- C [Fd-3m], As on C's site next to N on C's site, charge +1, spin 1/2, about Cs symmetry, nucleus: As with 1 N at 1.71 Å and 3 C at 1.77 to 1.78 Å, part of the defect, 2.71 Å from the atom with the most spin: r2SCAN on HSE06 geometries quadrupole coupling eQVzz/h of ⁷⁵As 110 MHz, net spin on the atom (in its Voronoi cell) 0.004 electrons